Simulation summary

Crystal  Symmetry  Functional  Remark  Magnetization M [μB/atom]
Na2Mg5(PO4)4  P-1  DFT-r2SCAN  -  0.00
Mn3O2(BO3)  Pbam  r2SCAN+U  -  0.00
NaBiS$_2$  No. 166  r2SCAN+rVV10  -  0.00
RbAl2Ge2  I4/mmm  DFT-r2SCAN  -  0.00
Nb3NiSi3  C2/m  DFT-PBEsol  -  0.00
NaB$_6$  No. 221  DFT-r2SCAN  -  0.00
MnZr$_3$Se$_8$  No. 166  r2SCAN+rVV10  -  0.26
Ni$_9$InSb$_2$  No. 123  DFT-r2SCAN  -  0.00
ordered Mg$_{0.8}$Zn$_{0.2}$Se  No. 36  DFT-r2SCAN  -  0.00
Sn$_2$As$_2$Te$_5$  No. 164  r2SCAN+rVV10  -  0.00
Ge15VTe8Se8  P1  DFT-r2SCAN  -  0.00
Nd2Zn15Ge2  R-3m  DFT-r2SCAN  4f moments left out  0.00
ThMn$_2$Si$_2$  No. 139  DFT-r2SCAN  -  0.00
Sr7CrZr8(BO3)16  P-1  r2SCAN0  the magnetic order is undecided  0.05
Ni2PtSn4  C2/m  r2SCAN+rVV10  -  0.00
Cu$_{16}$Zn$_8$Sn$_7$RuS$_{32}$  No. 8  r2SCANh  -  0.00
TiVB4  P6/mmm  DFT-r2SCAN  -  0.00
CuPt-ordered GaAs$_{0.5}$P$_{0.5}$  -  r2SCAN+rVV10  -  0.00
ordered PbSe$_{0.5}$S$_{0.5}$  No. 166  r2SCAN+rVV10  -  0.00
Sc$_6$MnSb$_2$  No. 189  DFT-r2SCAN  -  0.14
MnAlSiO5  Pnnm  r2SCAN+U  -  0.00
Nb4Rh  R-3m  DFT-r2SCAN  -  0.00
InSbSe  Pm  rev-vdW-DF2  -  0.00
Hg$_7$Zn$_{24}$GeS$_{32}$  No. 8  r2SCANh  -  0.00